O_i defect in amorphous In-Ga oxide, cation ratio In:Ga = 3:1 | HISS (remark: a learned potential made the glass; not checked against measurements, and a related check on crystals missed) | standard deviation over sites of the transition level (0/-2): 0.18 eV | standard deviation over sites of the transition level above valence band (0/-2): 0.15 eV
3R-stacked bilayer MoSe2 (AbA BcB), 0.5 GPa out-of-plane compression, bottom-to-top site notation, anions capitalized | optB86b-vdW (remark: not checked against measurements) | electrostatic potential step (vacuum above minus below): -59.6 mV | interlayer shear mode of rigid layers: 19.3 cm-1 | interlayer breathing mode of rigid layers: 32.3 cm-1 | splitting of the top two valence bands at K: 65 meV | mean electrostatic potential at the upper layer's atoms minus the lower's: -56.5 mV
monoclinic (P21/c) ZrO2 with Al on 12.5% of the cation sites and compensating vacancies on 3.12% of the O sites, with the dopants filling adjacent cation planes in turn, normal to the polar phase's a axis, relaxed lattice, Zr28Al4O62 simulation cell | r²SCAN+rVV10 | density: 5.553 g/cm³ | effective polar phonon frequency: 346 cm-1
amorphous InGaZnO4 of low density (5.53 g/cm³), O atom (bonded to 2 In and 1 Zn; 1.69 Å from the defect) at an O vacancy (charge +2; the missing O was bonded to 3 In and 1 Zn; nearest metals In at 2.2 Å, In at 2.4 Å, In at 2.8 Å, In at 3.3 Å and Zn at 3.5 Å) | DFT-r2SCAN (remark: such values missed their lab check; a learned potential made the glass; includes a lasting rearrangement of the glass) | quadrupole coupling C_Q of ¹⁷O: 5.26 MHz | field-gradient asymmetry η: 0.74
reaction SiHCl* → SiH* + Cl* on Si-terminated ZrSi2(021) (axes c < a < b) | optB88-vdW//rev-vdW-DF2 (remark: the same calculation in rev-vdW-DF2 missed its lab check) | activation barrier from the adsorbed reactant: 0.37 eV
CoAl atomic layer deposition (thermal, dose order Co(acac)2, Al(C2H5)3, starting surface Al/Co-terminated CoAl(110)), doses: 10 Pa for 2 s then 100 Pa for 10 s, with 5 s purges, acac: acetylacetonate | a mean-field microkinetic model on rev-vdW-DF2 (worse than guessing on published processes) (remark: this model missed its lab check; the model has no sink for the precursor's carbon, so any that stays limits growth; no growth of CoAl, with solid Al2O3 favoured; that may be false, as this functional puts deposition too far uphill) | net Al growth per cycle (100 °C): 0.00 atoms/nm² | net Co growth per cycle (100 °C): 0.00 atoms/nm²
surface reaction Ti(NH2)Br(ads) → Ti(HBr)(NH)(ads) on TiN(100) with N/Ti termination | harmonic transition-state theory on optB88-vdW//rev-vdW-DF2 (remark: the same calculation in rev-vdW-DF2 missed its lab check on barriers) | log10 of the forward rate constant in s⁻¹ (200 °C): -18.0 | log10 of the forward rate constant in s⁻¹ (300 °C): -12.2 | log10 of the forward rate constant in s⁻¹ (400 °C): -8.2 | log10 of the backward rate constant in s⁻¹ (300 °C): 11.2
gaseous MoHCl2⁺, triplet, cation of: dichlorohydridomolybdenum | PBE0-D3(BJ)//ωB97X-D3(BJ) (remark: the singlet is spin-contaminated, so the true gap is probably about twice this) | electronic energy of the singlet relative to the triplet: 0.31 eV
Rh(CH2CHCH2)3/purge/Si3H8/purge sequence for thermal RhSi ALD on MnP-structured RhSi(011) with Si termination (cell axes b < a < c), doses: 10 Pa for 2 s then 100 Pa for 10 s, with 5 s purges | a mean-field microkinetic model on RPBE//rev-vdW-DF2 (worse than guessing on published processes) (remark: this model missed its lab check; growth from the precursor alone may be false; the precursor already loosens a ligand as it lands; the model has no sink for the precursor's carbon, so any that stays limits growth; no sign that the precursor is stable) | highest temperature of the ALD window (scanned from 50 to 400 °C): 300 °C
(10-10) surface of LaCl3, reaction La(CH3)2* + Cl* → La vacancy + LaCl(CH3)2(g) at a top La atom (originally bonded to 8 Cl), A = 1.96 nm² per surface cell | rev-vdW-DF2//r²SCAN+rVV10 (remark: not checked against measurements) | desorption energy of the etch product: 4.11 eV
Si-terminated HfSi(210) slab with Si3H8 adsorbed (bulk axes b < c < a) | rev-vdW-DF2 (remark: an adsorbate has partly split) | zero-point energy change on adsorption: -0.01 eV | net Bader charge on the adsorbate: -1.35 e | work function change on adsorption (one adsorbate per 1.07 nm²): 0.34 eV | highest harmonic wavenumber of the adsorbate: 2094 cm-1
AlH3(ads) on Mo(110) | optB88-vdW//rev-vdW-DF2 (remark: the same calculation in rev-vdW-DF2 missed its lab check on binding energies; some starts fell apart, so it may be short-lived) | harmonic free energy of adsorption at 10 Pa (200 °C): -1.89 eV | harmonic free energy of adsorption at 10 Pa (300 °C): -1.65 eV | harmonic free energy of adsorption at 10 Pa (400 °C): -1.42 eV
(2×1)-reconstructed Si0.5Ge0.5(100) surface with each dimer atom terminated by one chlorine atom, etch step (*Ge)2(*GeCl)SiCl → the surface without it + SiCl2(g) (SiCl2 leaving, with its neighbour's Cl), at the Si that starts bonded to Cl at 2.04, Ge at 2.38, Ge at 2.39 and Ge at 2.46 Å, whose 2.39 Å bond breaks, whose 2.38 Å bond breaks, whose 2.46 Å bond breaks, 1.22 nm² cell | r²SCAN+rVV10 (remark: for the first to leave a perfect terrace; its k-points omit Γ, so the gap may be too wide; one random arrangement of the alloy) | computed gap of the thin slab with its surface states (after the step, with any gaseous product gone): 0.66 eV
Al substituting for Ru at the RuAl(110)/Si-terminated 3C-SiC(111) coincidence interface, interface supercell with 13:20 surface cells, twist 16.1°, SiC strain components 0.8% and -1.3%, 1 antisite atom per 1.64 nm² | DFT-r2SCAN (remark: not checked against measurements; an idealized interface, with no sites tried inside the SiC; the host has moments that may be an artifact; includes a transfer of charge that parted faces wouldn't have) | free-surface segregation energy from a substitutional site in bulk RuAl (negative if bound) (antisite atom on the SiC fracture surface): 0.16 eV
(10-10)-oriented AlN with a clean surface, etch step *AlCl2 + Cl2(g) → *AlCl2-Cl + Cl (on 1 Al and 1 N) (Cl2 splitting its Cl-Cl bond; once the site has reacted with 2 Cl2), A = 0.93 nm² per surface cell | RPBE//r²SCAN+rVV10 (remark: not checked against measurements; a barrierless path may exist; a higher saddle may lie on the way; a lower path may exist; other bonds change too; the product is barely a minimum; the product isn't quite the equation's; the saddle covers only a later part of the step; the saddle covers only part of the step) | reverse barrier: 0.00 eV
one Sb atom on free-standing graphene with a six-atom hole (one ring) | rev-vdW-DF2 on r²SCAN+rVV10 geometries (remark: the same calculation in r2SCAN+rVV10 missed its lab check; the saddle is unconfirmed) | energy relative to the free atom (at the transition state for passing through): -6.07 eV | energy relative to an adatom on the pristine sheet (at the transition state for passing through): -5.89 eV